Calculated properties

## Gd₆GeTe₃Se₂ [No. 12]
DFT (PBEsol) results
remark: not the ground state
lowest optical phonon at the zone centre (negative if imaginary): 60.98 cm⁻¹

## TiZnIn [P63/mmc]
MACE-MPA-0 (machine-learned potential) results
lowest optical phonon at the zone centre (negative if imaginary): 48.12 cm⁻¹

## ordered Ge₀.₇₅Si₀.₂₅ [No. 11], +1% biaxial strain in the (001) plane
Tersoff (force field) results
lowest optical phonon at the zone centre (negative if imaginary): 107.4 cm⁻¹

## intermetallic La₃Rh₂CdGa₂ [No. 38]
DFT-LDA results
lowest optical phonon at the zone centre (negative if imaginary): 36.17 cm⁻¹

## Ba₃GeO [No. 221]
HSE06 hybrid DFT results
lowest optical phonon at the zone centre (negative if imaginary): 28.11 cm⁻¹

## Se₇O₆F₃₀ [No. 148]
rVV10 results
lowest optical phonon at the zone centre (negative if imaginary): 35.85 cm⁻¹

## SnPb₆STe₆ [No. 160]
PET-OMAD-S (machine-learned potential) results
lowest optical phonon at the zone centre (negative if imaginary): 23.44 cm⁻¹

## intermetallic Fe₂Co₂In [No. 166]
DFT-LDA results
lowest optical phonon at the zone centre (negative if imaginary): 180.5 cm⁻¹